compound & system & method & remark & result \\
\hline
hydroxylated hexagonal La2O3(0001) surface with 10.0 OH/nm² & reaction O-Hf(NEtMe)3* + H2O → O-Hf(NEtMe)2(OH)* + HNEtMe (co-reactant's ligand exchange; following O-H* + Hf(NEtMe)4 → O-Hf(NEtMe)3* + HNEtMe; the grafted Hf is bonded to one O and one OH of the surface), surface supercell of 1.20 nm² & r²SCAN+rVV10 & this method missed its lab check on barriers; the barrier may be largely the molecule's release from another site & activation barrier relative to the adsorbed state 0.28 eV; ΔE‡ measured from the infinitely separated reactants -0.58 eV; backward barrier from the adsorbed products 0.67 eV; overall barrier height, largest energy difference between any state and a later, higher one, counting desorption 0.63 eV \\
SiOCH model surface of methylated a-SiO2 (2.8 Si-CH3/nm², 1.4 OH/nm²) & reaction O-H* + hexyne → O-(hexyne·H)* (hexyne = 3-hexyne), supercell area of 1.45 nm² & HSE06-D3(BJ)//r²SCAN+rVV10 & r2SCAN+rVV10 missed its lab check on barriers; one patch of a glass that a learned potential made; the slab may have a lower form & activation energy from the adsorbed state 2.17 eV; transition-state level, with the zero of energy at the separated reactants 1.32 eV \\
clean Si(001)-2×1 & reaction C2H2(g) → C2H2* (addition to dangling bonds; one C atom bonds to each site) at the two atoms of one dimer (bare Ge and bare Ge), 2.36 nm² cell & RPBE//r²SCAN+rVV10 & r2SCAN+rVV10 missed its lab check on barriers & activation barrier relative to the adsorbed state 0.22 eV; ΔE‡ measured from the infinitely separated reactants 0.13 eV; backward reaction barrier 1.37 eV \\
otherwise H-covered 4H-SiC(000-1) with bilayer steps & reaction CH3* + H* → CH2* + H2(g) (elimination from an adsorbed fragment; the group's H leaves with the other site's H, and its C atom bonds to that site) at two neighbouring atoms of a step's edge (Si-CH3 and Si-H), 2.62 nm² cell & ωB97M-V//r²SCAN+rVV10 with a CCSD(T) cluster correction & not checked against measurements & activation energy E_a 4.22 eV; backward barrier from the adsorbed products 1.47 eV \\
H-covered Si(110) & reaction SnCl4(g) + H* → SnCl3* + HCl(g) (exchange with a surface group; the two bonds swap partners) at a surface Si atom, 1.25 nm² cell & r²SCAN+rVV10 & not checked against measurements & activation barrier relative to the adsorbed state 1.81 eV; ΔE‡ measured from the infinitely separated reactants 1.49 eV; backward barrier from the adsorbed products 1.79 eV; overall barrier height, largest energy difference between any state and a later, higher one, counting desorption 1.81 eV \\
clean Mo(110) & reaction C7H5O* + H2 → benzaldehyde + H* at a full inhibitor layer of benzaldehyde (bound by benzaldehyde → C7H5O* + ½ H2; 2.0 per nm²), supercell area of 1.54 nm² & rev-vdW-DF2//r²SCAN+rVV10 & r2SCAN+rVV10 missed its lab check on layers' densities and losses; a barrierless path may exist; the saddle covers only part of the step; the saddle may be that of another motion; the top comes before the co-reactant splits & activation energy from the adsorbed state 0.21 eV; transition-state level, with the zero of energy at the separated reactants -0.02 eV; largest barrier from a minimum on the path itself 0.83 eV \\
H/Ge(110) surface, H-covered everywhere but the reaction site & reaction AsH3(g) → AsH2* + H* (dissociative adsorption) at two bonded surface atoms (bare Ge and bare Ge), surface supercell of 1.36 nm² & r²SCAN+rVV10 & this method missed its lab check on barriers & activation barrier relative to the adsorbed state 0.66 eV; ΔE‡ measured from the infinitely separated reactants 0.00 eV; backward reaction barrier 1.82 eV \\
Rh(111) with 6.0 Cl per nm² on its terrace & etch step *RhCl2 + *Cl → RhCl3(g) (the Rh is an adatom, and takes Cl from the terrace), 0.99 nm² cell & rev-vdW-DF2//r²SCAN+rVV10 & not checked against measurements; another form of the site takes a further ligand with no barrier; its electronic state is in doubt; r2SCAN+rVV10's magnetism here may be an artefact & energy barrier 0.20 eV; backward barrier from the adsorbed product state 0.27 eV \\
otherwise H-covered GaN(0001) & reaction CH3* + H* → CH4(g) (recombinative desorption) at two neighbouring top atoms (Sc-CH3 and Ga-H), H on three top atoms in four, 1.05 nm² cell & ωB97M-V//r²SCAN+rVV10 & r2SCAN+rVV10 missed its lab check on barriers & activation energy E_a 1.76 eV \\
amorphous Si3N4 with 4.3 × 10¹⁴ F/cm² and 4.3 × 10¹⁴ NH/cm² & reaction F* + RuO4 → RuO4F* (bound by one of its O in the place of that F), supercell area of 1.16 nm² & r²SCAN+rVV10 & this method missed its lab check on barriers; a higher saddle may lie on the way; its edge-sharing tetrahedra may be unusually reactive; one patch of a glass that a learned potential made; the slab has a lower form & activation energy from the adsorbed state 1.40 eV; transition-state level, with the zero of energy at the separated reactants 0.82 eV \\
bare (001) face of tetragonal-phase SrTiO3, terminated by a TiO2 plane & etch step Cl2(g) → Cl (on 1 O and 1 Ti) + Cl (on 1 Ti) (Cl2 breaking its Cl-Cl bond), cell area 1.21 nm² & HSE06-D3(BJ)//r²SCAN+rVV10 & not checked against measurements; a lower path may exist & activation barrier relative to the adsorbed state 0.38 eV; relative energy of the transition state, with the separated reactants as zero -0.23 eV; backward reaction barrier 1.04 eV \\
hydroxylated monoclinic ZrO2(-111), with 2.3 terminal OH, 2.3 bridging OH and 2.3 H2O per nm² & reaction O-H* + Hf(NEtMe)4 → O-Hf(NEtMe)3* + HNEtMe (first ligand exchange), surface supercell of 1.33 nm² & RPBE//r²SCAN+rVV10 & r2SCAN+rVV10 missed its lab check on barriers; a higher saddle may lie on the way; the saddle covers only a later part of the step & E_a from the start of the path 0.11 eV; ΔE‡ measured from the infinitely separated reactants 1.03 eV; backward barrier from the adsorbed products 0.21 eV; overall barrier height, largest energy difference between any state and a later, higher one, counting desorption 1.10 eV \\
m-HfO2(-111) surface with mixed hydroxylation, 2.3 bridging and 2.3 terminal OH per nm² & reaction O-H* + O-Hf(OH)3* → (O)2Hf(OH)2* + H2O (condensation; following O-H* + HfCl4 → O-HfCl3* + HCl and then O-HfCl3* + H2O → O-HfCl2(OH)* + HCl and then O-HfCl2(OH)* + H2O → O-HfCl(OH)2* + HCl and then O-HfCl(OH)2* + H2O → O-Hf(OH)3* + HCl; the grafted Hf is bonded to two O and one OH of the surface), surface supercell of 1.31 nm² & r²SCAN+rVV10 & not checked against measurements & activation energy E_a 0.92 eV; backward barrier from the adsorbed products 0.12 eV; overall barrier height, largest energy difference between any state and a later, higher one, counting desorption 2.06 eV \\
clean Cu(111) & reaction Ru(EtCp)2 → Ru(EtCp)* + EtCp* (Ru(EtCp)2 = bis(ethylcyclopentadienyl)ruthenium), supercell area of 0.88 nm² & RPBE//r²SCAN+rVV10 & r2SCAN+rVV10 missed its lab check on barriers; from a constrained structure, not a true saddle & activation energy from the adsorbed state 1.13 eV; transition-state level, with the zero of energy at the separated reactants 1.65 eV \\
hydrogenated amorphous silicon (a-Si:H) containing 10% hydrogen (H12Si108 supercell) & reaction Si-Si + H2O → Si-OH + H-Si of one molecule with one Si-Si bond, for a typical Si–Si bond of 2.37 Å, with 4 Si neighbors on the attacked atom and 4 on the leaving atom, whose other bonds make angles of 90°, 96° and 116° with this bond & r²SCAN on r²SCAN+rVV10 geometries & barely checked against measurements; a learned potential made the glass; probably about 0.2 eV too low, to judge by coupled cluster on molecules; the highest of 2 saddles; a higher saddle may lie on the way & energy barrier relative to the most stable pre-reaction complex at the bond 1.26 eV \\
amorphous phase of Al2O3 & reaction Al-O + NH3 → Al-NH2 + H-O of one molecule with one Al-O bond, one typical site: 1.91 Å bond, attacked Al with 5 O neighbors, leaving O with 4 Al neighbors, angles to the bond 91°, 92° and 156° & PBE0-D3(BJ) on r²SCAN+rVV10 geometries & barely checked against measurements; a learned potential made the glass; other bonds change too; probably about 0.2 eV too low, to judge by coupled cluster on molecules; the search is unsure in glasses with a metal; includes the molecule's move from another atom, where it may react more easily; the attacked bond doesn't fully break; the starting state may be no true minimum & energy barrier relative to the most stable pre-reaction complex at the bond 1.62 eV \\
bare Ru(0001) & reaction MoCp2H2 → C10H11Mo* + H* (by C-H scission; MoCp2H2 = bis(cyclopentadienyl)dihydridomolybdenum), 1.01 nm² cell & optB88-vdW//r²SCAN+rVV10 & r2SCAN+rVV10 missed its lab check on barriers; crowded by its periodic images; the adsorbed molecule has a nearly broken bond & activation energy from the adsorbed state 0.95 eV \\
TiN(100) (clean surface) & reaction ZnEt2 → C4H9Zn* + H* (by C-H scission, with the H going to the surface's N; ZnEt2 = diethylzinc), supercell area of 1.16 nm² & optB88-vdW//r²SCAN+rVV10 & r2SCAN+rVV10 missed its lab check on barriers & activation energy from the adsorbed state 1.40 eV; transition-state level, with the zero of energy at the separated reactants 0.36 eV \\
H-capped GaP(001)-2×2 & reaction AsH3(g) + H* → AsH2* + H2(g) (exchange with a surface group; the molecule's H atom bonds to the surface group's H atom, and the rest of the molecule stays on the surface) at a surface P atom, every dimer bearing a single H, lateral cell area of 1.18 nm² & rev-vdW-DF2//r²SCAN+rVV10 & not checked against measurements & activation barrier relative to the adsorbed state 1.21 eV; ΔE‡ measured from the infinitely separated reactants 0.96 eV; backward barrier from the adsorbed products 0.71 eV; overall barrier height, largest energy difference between any state and a later, higher one, counting desorption 1.21 eV \\
NH2/OH/NH-terminated amorphous Si2N2O (1.7, 3.4 and 3.4 groups/nm², respectively) & reaction N-H* + MoCl5 → N-MoCl4* + HCl, supercell area of 1.18 nm² & rev-vdW-DF2//r²SCAN+rVV10 & r2SCAN+rVV10 missed its lab check on barriers; includes a surface proton's move; its edge-sharing tetrahedra may be unusually reactive; one patch of a glass that a learned potential made; the slab has a lower form & activation energy from the adsorbed state 0.89 eV \\